Calculated properties

Task: estimate the DFT (PBE) result for MgInH₃ (No. 221).
Answer: enthalpy of formation 0.12 eV/atom

Q: What does SevenNet-0 (machine-learned potential) give for BaSrNbTiO₆ (No. 123) (periodic 2/2 multilayer)?
A: The volume is 13.4 Å3/atom.

Task: estimate the HSE06@PBE result for Sr₂MgZnF₈ (No. 123) (periodic 1/1 multilayer).
Answer: calculated band-gap energy 6.66 eV

Task: estimate the GLLB-SC result for Cd2MgZnSeTe3 (Pmm2) (2 + 2 superlattice).
Answer: directional harmonic mean hole mass ⟨1/m_h*⟩⁻¹ 0.318 mₑ

Q: What does PET-OMAD-S (machine-learned potential) give for AlGaAsSb (No. 6) (periodic 1/1 multilayer)?
A: The enthalpy of formation is -0.21 eV/atom.

Q: What does DFT (PBEsol) give for Pb₂Cd₂Se₂TeS (No. 7) (periodic 2/2 multilayer)?
A: The electron effective mass m* is 0.19 mₑ.

Task: estimate the PBE+D3(BJ) result for a 2D sheet of WSSe (bilayer, 180° twist, Se on top of S) (remark: doubtful).
Answer: valence band maximum below the vacuum level 5.77 eV

Q: What does PBE+D3(BJ) give for a 2D sheet of WSTe (bilayer, 180° twist, S on top of Te) (remark: doubtful)?
A: The EA is 3.01 eV.

Task: estimate the DFT (PBE) result for Au₂CuIn (No. 47).
Answer: calculated band-gap energy 0.00 eV

Q: What does PBE+D3(BJ) give for a 2D sheet of MoSTe (2L, θ = 0°, S-over-hollow registry) (remark: doubtful)?
A: The valence band maximum below the vacuum level is 3.32 eV.

Task: estimate the r2SCAN+rVV10 result for a 2D sheet of SnBiSbTe₄ (180°-twisted bilayer, Te-on-Te stacking) (remark: doubtful).
Answer: EA 4.45 eV

Q: What does DFT (PBEsol) give for Ga₃AlSb₄ (No. 38)?
A: The volume is 28.7 Å3/atom.

Q: What does DFT-LDA give for ZrTiCl₈ (No. 2) (periodic 2/2 multilayer) (remark: doubtful)?
A: The directional harmonic mean hole mass ⟨1/m_h*⟩⁻¹ is 1.298 mₑ.

Task: estimate the SevenNet-0+D3(BJ) (machine-learned potential) result for a 2D sheet of AsSbSe₂Te.
Answer: enthalpy of formation -0.06 eV/atom

Q: What does vdW-DF-C09 give for Pt₃As (No. 139)?
A: The calculated band-gap energy is 0.00 eV.

Q: What does DFT (PBEsol) give for CrMo (No. 65) (periodic 1/1 multilayer)?
A: The electronic density of states near the Fermi level (within about 0.4 eV) is 0.815 states/eV per atom, the free-carrier plasma energy averaged over all directions is 7.527 eV and the direction-averaged ρλ is 5.773 10⁻¹⁶ Ω m².